Calculated properties

compound; space group; system; theory; remark; result
amorphous Al2O3 with 7.2 OH per nm²; -; "reaction [C6H6N]* + WF6 → F* + [C6H6N]WF5 at a full inhibitor layer of aniline (bound by aniline + OH* → C6H6N* + H2O; 4.5 per nm²), less one molecule per cell,, 1.11 nm² cell"; HSE06-D3(BJ)//r2SCAN+rVV10; "not checked against measurements; from a constrained structure, not a true saddle; one patch of a glass that a learned potential made; the slab has a lower form"; "apparent barrier (transition state vs. separated reactants) 0.88 eV; activation barrier from the adsorbed state 1.62 eV"
isolated system of one neutral cobalt atom and one neutral tellurium atom; -; spin treatment: unrestricted, state: lowest found; scalar-relativistic LDA; unlike r2SCAN's; "net number of unpaired spins at a separation of 1.4 Å 1; net number of unpaired spins at a separation of 1.5 Å 1"
interstitial H in amorphous In-Ga-Zn oxide (In:Ga:Zn = 3:2:1); -; mean over samples, Fermi level at the conduction band minimum, against ½H2; DFT-r2SCAN; "a learned potential made the glass; not checked against measurements"; "minimum formation energy among the sites for charge +1 -1.25 eV; formation energy of the charge -1 defect at its most stable site, with only hydrides counted in the -1 state 0.96 eV"
Si2H6* + Cl* → SiH3SiH2* + HCl* on Si-terminated Mo3Si(110); -; -; RPBE//rev-vdW-DF2; an adsorbate has partly split; reaction barrier referenced to the separately adsorbed reactants 0.55 eV
gas-phase dissociative electron attachment e⁻ + CH3CHFCH3 → iPr + F⁻; -; parent molecule: 2-fluoropropane; PBE0-D3(BJ)//ωB97X-D3(BJ); not checked against measurements; reaction threshold energy from thermochemistry at 0 K 1.51 eV
one Pb atom on free-standing graphene with a six-atom hole (one ring); -; where it lands; r2SCAN+rVV10; this method missed its lab check; normal distance to the central plane of the 2D layer 0.42 Å
AlCl3 adsorbed on chlorinated monoclinic HfO2(-111), with 2.3 terminal Cl and 6.9 bridging Cl per nm²; -; coverage 0.76 per nm², intact; RPA@PBEsol//r2SCAN+rVV10; "not checked against measurements; counts from the monomer, though the vapour can be largely dimers"; adsorption energy E_ads (negative = exothermic) -0.87 eV
orthorhombic La3Pd4Ge4; Immm; r2SCAN-optimized geometry with lattice parameters a < b < c; PBEsol + Boltzmann transport with a constant mean free path; not checked against measurements; "Δρ⊥/ρ0 (orbital, averaged over three axes, Bλ = 100 T·nm) 2.9 %; Δρ⊥/ρ0 (orbital, averaged over three axes, Bλ = 1000 T·nm) 66 %; orbital Δρ∥/ρ0 averaged over three axes at Bℓ = 100 T·nm 1.1 %; orbital Δρ∥/ρ0 averaged over three axes at Bℓ = 1000 T·nm 16 %"
dimerized Ge(100) slab (2×1 reconstruction, one terminal H per dimer atom); -; "band of the rock of CH3 bonded to N (the 2nd highest in wavenumber of 3 such; one mode per cell) at the reacting site after the step Ge-H* + SiMe3(NMe2) → Ge-NMe2* + SiHMe3, 1.3 nm² surface cell"; r2SCAN+rVV10; the product may have lower forms; "ν̃_harm 1149 cm^-1; harmonic band position after H → D exchange 924 cm^-1"
rock-salt TiN; Fm-3m; Cu on Ti's site; DFT-r2SCAN; not checked against measurements; "V_rel 0.3 Å3; rate of change of formation energy with (001) in-plane biaxial tensile strain -9 meV/%; formation energy change per unit tensile strain under [100] uniaxial stress -4 meV/%"
C2H2 adsorbate on the clean (110) surface of tungsten; -; coverage 0.88 × 10¹⁴ cm⁻², molecular state; r2SCAN+rVV10; some Bader basins are ill defined; net Bader charge of the adsorbate -1.33 e
CuCl2(s); C2/m; etch reaction CuCl2(s) + HCOOH(g) → CuCl(HCOO)(g) + HCl(g); RPBE//r2SCAN+rVV10; only r2SCAN+rVV10 has a lab check's verdict; overall reaction energy per atom removed 0.81 eV
polar orthorhombic (Pca21) HfO2 with La on 3.12% of the cation sites, Al on 3.12% of the cation sites and compensating vacancies on 1.56% of the O sites; -; stress-free, one quasi-random Hf30LaAlO63 cell, single domain, axis 1 the long one and 3 along the polarization as counted from fluorite; r2SCAN+rVV10; not checked against measurements; "33 component of the piezoelectric stress tensor e -1.59 C/m²; 31 component of the piezoelectric stress tensor e -1.41 C/m²; 32 component of the piezoelectric stress tensor e -1.59 C/m²; 15 component of the piezoelectric stress tensor e -0.22 C/m²; 24 component of the piezoelectric stress tensor e 0.49 C/m²"
gaseous TeBr2; -; name: tellurium dibromide; PBE0-D3(BJ)//ωB97X-D3(BJ); not checked against measurements; "vertical ionisation energy (VIE) 8.48 eV; IE_ad 8.45 eV; electron affinity at the fixed neutral geometry 1.19 eV; adiabatic electron affinity 2.75 eV; anion vertical electron detachment energy (VEDE) 3.54 eV"
a-SiO2 with 1.4 free OH/nm²; -; "top Si atom (originally bonded to 4 O) carrying 1 Me2amd (the surface has 1 H on its O atoms; Me2amd = N,N'-dimethylacetamidinate), 1.45 nm² supercell"; r2SCAN+rVV10; "a state may be metastable; one patch of a glass that a learned potential made; the site is in a strained three-membered ring; the surface is metastable, as it has a lower form"; "Bader atomic charge of Si 3.32 e; net Bader charge of all ligands -0.74 e; Si atom outward displacement -0.22 Å; bond length from the Si atom to its nearest bonded surface atom 1.61 Å; number of bonds still linking the Si atom to the surface 2"
an isolated pair of neutral Ba and Re atoms; -; lowest electronic state found, spin-unrestricted; scalar-relativistic r2SCAN; spin-contaminated, so the true ground state's may differ; net number of unpaired spins at a separation of 0.7 Å 3
hexagonal TaSi2 (tantalum disilicide); P6222; Si vacancy migration, host-atom diffusion; optB86b-vdW on r2SCAN geometries; "not checked against measurements; activation energies built on it missed their lab check"; "Em in the (001) plane 0.68 eV; upper bound on the 3D migration barrier 0.79 eV"
gas-phase reaction TeH(OSiMe3) → TeH + OSiMe3; -; -; PBE0-D3(BJ); "not checked against measurements; spin-orbit coupling is treated only roughly"; "BDE at 298 K 248.8 kJ mol⁻¹; reaction entropy at a temperature of 298 K and a pressure of 1 bar 146 J/(mol K)"
unsupported (-111) nanosheet comprising 6 cationic layers of m-Hf0.5Zr0.5O2 (P21/c); -; Hf and Zr in alternate planes, bare, doped with 1 Sr for Hf and 1 O vacancy per 44 Å² cell, dopants in the outermost cation layer; PBEsol on r2SCAN+rVV10 geometries; the same calculation in r2SCAN+rVV10 missed its lab check; segregation energy from the film's middle (negative if favorable) -2.426 eV per Sr
gaseous MnH(CO); -; name: carbonylhydridomanganese; ωB97X-D3(BJ); -; "Hirshfeld charge of the manganese atom 0.33 e; Hirshfeld charge of the hydrogen atom -0.20 e; total Hirshfeld charge of the carbon monoxide ligand -0.12 e; Hirshfeld spin on Mn 4.33; Hirshfeld spin on H 0.00; Hirshfeld spin density on the CO ligand -0.33"
the aqueous cleavage of the Ge-Si bond of Ge(SiH3)(OH)2-SiH3 (a cluster model of SiGe) by F⁻; -; no further explicit waters, etchant at 1 mol/L, associative path; r2SCAN-D4/SMD//B3LYP-D4; "this method missed its lab check; the change with temperature is unreliable; with so few waters the separated reactants lie too high, so the etchant seems too reactive; ωB97M-V's barriers for Ge and SiGe are far above those from measured etch rates"; decadic logarithm of the Eyring–Polanyi rate per bond in s⁻¹ at 80 °C with etchant at 1 mol dm⁻³ 1.8
gas-phase reaction Hf(CH3O)(MeCp)2(CH3) + B(OH)(OSiH3)2 → Hf(OB(OSiH3)2)(CH3O)(MeCp)(CH3) + MeCpH; -; "second reactant: a molecular model of boron's hydroxyl; surface modeled: silica; MeCpH: 1-methylcyclopentadiene"; r2SCAN-D4//ωB97X-D3(BJ); "not checked against measurements; part of the path wasn't followed, so the barrier may be higher"; activation enthalpy ΔH‡ at 298 K for the singlet pathway from isolated reactants 45.2 kJ mol⁻¹
gaseous Ti(O)H⁻; -; triplet, anion of: hydridooxotitanium; PBE0-D3(BJ)//ωB97X-D3(BJ); the singlet is spin-contaminated, so the true gap is probably about twice this; E(singlet) − E(triplet) 0.11 eV
borosilicate glass with four B to 15 Si (modelled as Si30B8O72); -; reaction B-O + HF → B-F + H-O of one molecule with one B-O bond, at one 1.38 Å bond picked for a low product, with the attacked B bonded to 3 O, and the leaving O to 2 B at an angle of 130° to the bond, before the molecule comes; r2SCAN+rVV10; the glass is a bond-switching model; "q_Bader(attacked B) 2.43 e; q_Bader(leaving O) -1.63 e"
PtAl; P213; free-standing 0.59 nm diameter [111] nanowire, 16 atoms per repeat, as Al8Pt8, 300 K, current along the wire; DFT-r2SCAN; "not checked against measurements; partly reconstructed from the ideal cut"; "ballistic electrical conductance for a chemical potential shift of -0.2 eV 1.00 G₀; ballistic electrical conductance for a chemical potential shift of -0.1 eV 0.980 G₀; ballistic electrical conductance for a chemical potential shift of +0.1 eV 1.09 G₀; ballistic electrical conductance for a chemical potential shift of +0.2 eV 1.56 G₀"
Cl-terminated Si0.5Ge0.5(100)-(2×1) (one Cl per dimer atom); -; recoil ejection of Cl from the surface, primary knock-on atom Cl in the topmost position, 1 Cl–Ge bond to the slab, directed along the normal toward vacuum, 1.22 nm² cell, 0 K; HSE06 on r2SCAN geometries; not checked against measurements; energy cost of removing a neutral chlorine atom with all atomic positions fixed 3.54 eV
bare Mo(110); -; "reaction MoCl5 → MoCl4* + Cl* at a full inhibitor layer of 1-hexyne (bound by BuCCH → C6H9* + ½ H2; 5.9 per nm²), 1.54 nm² cell"; optB88-vdW//r2SCAN+rVV10; "not checked against measurements; a structure isn't fully relaxed; the top may be a constrained point on the way into the layer"; apparent barrier (transition state vs. separated reactants) 2.63 eV
cleavage of the Si–O bond by H2SO4 in water for the Si(OSiH3)(OH)2-OSiH3 cluster model of SiO2; -; 3 extra explicit H2O, [preassociated etchant] = 1 M, associative mechanism; ωB97M-V/SMD//B3LYP-D4; "this method missed its lab check; the change with temperature is unreliable"; "activation free energy at 80 °C (largest rise from the reactants or any earlier minimum) 82.9 kJ mol⁻¹; base-10 logarithm of the per-bond Eyring rate in s⁻¹ at 80 °C and a pre-associated etchant concentration of 1 mol L⁻¹ 0.6; activation free energy at 160 °C (largest rise from the reactants or any earlier minimum) 101.3 kJ mol⁻¹; base-10 logarithm of the per-bond Eyring rate in s⁻¹ at 160 °C and a pre-associated etchant concentration of 1 mol L⁻¹ 0.7"
4H-SiC (P63mc) doped with 7.6×10²⁰ cm⁻³ Al (1.56% of the Si sublattice); -; charge-neutral periodic doping, hexagonal site bonded to 4 carbon atoms, cell fixed to the undoped r2SCAN lattice, dopant site symmetry 3m, no spin-orbit interaction; LAK on r2SCAN geometries; "not checked against measurements; another form is close in energy, and other methods may prefer it"; Fermi energy measured down from the top of the valence band in the dopant-free host with as many holes and a uniform neutralizing background 0.137 eV
breaking of the Si-N bond by F⁻(aq) in silicon nitride modeled as the cluster Si(NH2)3-N(SiH3)2; -; 3 additional explicit water molecules, 1 M etchant, associative mechanism; B3LYP-D4/C-PCM; "this method missed its lab check; ωB97M-V's Si-N barriers are far below those from measured etch rates"; Gibbs free energy increase at 25 °C between the two points that define the ωB97M-V barrier 99.0 kJ mol⁻¹
gas-phase reaction NbI5 + CH3OH → Nb(CH3O)I4 + HI; -; -; ωB97M-V//ωB97X-D3(BJ); this method missed its lab check on transition metals' reaction enthalpies; "ΔH_rxn at 298 K -61.3 kJ mol⁻¹; Gibbs free energy of reaction at 100 °C and 1 bar -58.0 kJ mol⁻¹; Gibbs free energy of reaction at 200 °C and 1 bar -57.2 kJ mol⁻¹; Gibbs free energy of reaction at 300 °C and 1 bar -56.5 kJ mol⁻¹; Gibbs free energy of reaction at 400 °C and 1 bar -56.0 kJ mol⁻¹"
gas-phase reaction SiF2 → SiF + F; -; -; RPBE//PBE0-D3(BJ); -; enthalpy of reaction at 298 K 615.6 kJ mol⁻¹